1. Co₃Rh(110) slab [P4/mmm], 3.6 Å thick: r²SCAN electronic density of states near the Fermi level (within about 0.2 eV) 0.917 states/eV per atom, spin polarisation near the Fermi level -60.70 %, largest local magnetic moment (spin contribution) 2.033 Bohr magnetons
2. Cu₄Y₃Si₂(110) slab [C2/m], 7.6 Å thick: PBEsol electronic density of states near the Fermi level (within about 0.2 eV) 0.633 states/eV per atom
3. RuSrPF [P4/nmm]: vdW-DF3-opt1 electronic density of states near the Fermi level (within about 0.2 eV) 0.291 states/eV per atom
4. Ga₂Cu₃Pd₄, slab model of the (101̄0) surface, film thickness ~7 Å, plane indexed on the ordered lattice, Mn replacing the outermost Cu atoms: r²SCAN electronic density of states near the Fermi level (within about 0.2 eV) 0.382 states/eV per atom, largest local magnetic moment (spin contribution) 4.265 Bohr magnetons
5. Sn₃Rh₂IrSc₃(101̄0) slab [P6̄2m], 19.2 Å thick: HSE06 electronic density of states near the Fermi level (within about 0.2 eV) 0.524 states/eV per atom
6. AlAg₈(100) slab [I4/mmm], 4.3 Å thick: HISS (remark: doubtful) electronic density of states near the Fermi level (within about 0.2 eV) 0.180 states/eV per atom
7. Co₂TiSc(110) slab [Fm3̄m], 8.5 Å thick: optPBE-vdW electronic density of states near the Fermi level (within about 0.2 eV) 0.739 states/eV per atom, largest local magnetic moment (spin contribution) 0.002 Bohr magnetons
8. Ta₅Ti₂(100) slab [I4/mmm], 8.2 Å thick: HSE06 electronic density of states near the Fermi level (within about 0.2 eV) 0.826 states/eV per atom